Calculated properties

Calculations on Sr₅Co₂Fe₂O₁₁ [#71] with r2SCAN+U yield a formation energy of -2.32 eV/atom. With DFT-PBE, we obtain for U₃Rh₃Sb₄ [#220] a formation energy of -0.52 eV/atom. With DFT-r2SCAN, we obtain for MnGe2 [I4/mcm] a shear modulus of 65.7 GPa and a Young's modulus of 158 GPa. Calculations on Mn₂PdSn [#216] with DFT-PBE yield a magnetic moment of 0.11 μB/atom.